DFT results

* elementary step POF3* + * → PF3* + O* on Ir(111): r²SCAN+rVV10//rev-vdW-DF2 (remark: the same calculation in rev-vdW-DF2 missed its lab check) activation barrier relative to the adsorbed reactant 0.05 eV, apparent activation barrier, referenced to the gas-phase reactant -0.59 eV
* diamond cubic Si (space group Fd-3m), Au on Si's site next to interstitial H, charge -1, spin 1/2, about C1 symmetry, nucleus: Au with 1 H at 1.62 Å and 4 Si at 2.39 to 2.45 Å, part of the defect, 2.45 Å from the atom with the most spin: PBEsol on HSE06 geometries net unpaired spin inside the atomic Voronoi polyhedron 0.136 electrons